DFT results

Compound	Case	Functional	Remark	Quadrupole coupling C_Q of ¹⁷O [MHz]
amorphous In-Ga-Zn oxide (In:Ga:Zn = 1:1:4)	O atom (bonded to 2 In and 1 Ga; 2.98 Å from the defect) at interstitial H (charge +1; as a hydroxyl; nearest metals Zn at 2.5 Å, Zn at 2.5 Å, In at 2.6 Å, Zn at 2.7 Å and In at 2.7 Å)	HSE06 on r2SCAN geometries	such values missed their lab check; a learned potential made the glass; includes a lasting rearrangement of the glass	4.26